[r²SCANh] In2PbMnCl6 (space group R-3, no. 148): largest on-site spin moment = 4.546 Bohr magnetons
[PBEsol] Sc6SnGeN (space group F-43m, no. 216): atomic volume = 18.7 A^3/atom
[r²SCAN+D4] C8H6BrN3O2 (space group P-1), at 2 GPa: computed minimum direct energy gap = 3.066 eV
[PBEsol] silver(I) hexafluoroantimonate (AgSbF6) (space group Fm-3m, no. 225): E_form = -2.01 eV atom⁻¹
[r2SCAN] ordered Pd2In0.5Ga2.5 (space group Cm, no. 8), shear strain of +6.75% between the [010] and [100] directions: average nearest-neighbor distance ⟨dNN⟩ = 2.563 angstrom, shortest Ga–neighbor distance in the first coordination shell = 2.522 angstrom, distance from gallium to the furthest atom in its first coordination sphere = 3.172 angstrom
[PBEsol] NbNi4Co (space group F-43m, no. 216): bulk modulus B = 235 GPa
[LDA] Co4Au (space group I4/m, no. 87), spin polarization neglected: density of states within about 0.4 eV of the Fermi energy = 2.283 states/eV per atom, ΔE vs. the FM-initialized calculation = 184.6 meV per Co atom
[SOGGA] BaPb4S5 (space group Immm), on the lattice of BaPb4Se5: computed band gap = 1.16 eV
[r2SCAN] V7Ir (space group I4/mmm, no. 139): density of states within about 0.2 eV of the Fermi energy = 0.893 states/eV per atom, Hill shear modulus = 72.88 GPa, Hill Young's modulus EH = 197.3 GPa, elastic stiffness coefficient c11 = 313.2 GPa, elastic stiffness coefficient c12 = 199.7 GPa, elastic stiffness coefficient c13 = 160.7 GPa
[PBEsol] α-ditin pyrophosphate (space group P21/c, no. 14): electron band mass = 0.77 m_e
[PBEsol] MnFe3 (space group P63/mmc, no. 194) (remark: doubtful): lattice constant a = 4.883 angstrom, cell parameter along the c axis = 3.880 angstrom, mass density = 9.223 g/cc, average nearest-neighbor distance ⟨dNN⟩ = 2.395 angstrom
[HSEsol+SOC] MgHfPtZn (space group P42/mmc), +3.6% biaxial strain in the (001) plane: computed band gap = 0.00 eV